First-principles data

compound, symmetry, system, theory, remark, result
H-passivated Si(001)-(2×1) with −3.0% biaxial in-plane strain, -, "reaction H* + H* → H2(g) (recombinative desorption; both atoms leave one Si atom) with both atoms from the first of two neighbouring top atoms that aren't dimerised (SiH-H and SiH-H), surface supercell of 2.22 nm²", HSE06-D3(BJ)//r2SCAN+rVV10, r2SCAN+rVV10 missed its lab check on barriers, "ΔE‡ 2.00 eV; backward barrier from the adsorbed products 0.42 eV; overall activation energy, largest rise from any state to a later one, with desorption included 2.00 eV"
InGaZnO4 in the amorphous phase, -, "O atom (neighbours Ga at 1.88 Å (which has 4 O), Zn at 1.96 Å (4 O), In at 2.11 Å (5 O), In at 2.19 Å (5 O); 3.05 Å from the defect) at an O vacancy holding one H (charge +1; as H on metal; the missing O was bonded to 1 In, 1 Ga and 1 Zn; nearest metals Zn at 1.9 Å, Ga at 2.0 Å, In at 2.2 Å, Ga at 2.6 Å and Ga at 2.9 Å)", r²SCAN, such values missed their lab check; a learned potential made the glass, NQCC C_Q for ¹⁷O -2.06 MHz; EFG tensor asymmetry 0.34
ruthenium metal (Ru), P63/mmc, "cleavage fracture on (10-10) planes, cut across the 1.56 Å interlayer gap", r2SCAN+rVV10 on r2SCAN geometries, not checked against measurements; r2SCAN probably overstates the clean faces' magnetism, Griffith work of fracture after relaxation in a 1×1 in-plane cell (both fracture surfaces together) 7.14 J/m²; sum of the unrelaxed surface energies of the two cleavage faces (γ1 + γ2) 7.34 J/m²; maximum traction under rigid separation (estimated at the r2SCAN peak-traction opening) 46.7 GPa
α-germanium monoselenide, Pnma, selenium-site tin (Sn(Se)), HSE06, a charge may not be stable, emission FWHM at 300 K for hole capture in charge state -1 0.24 eV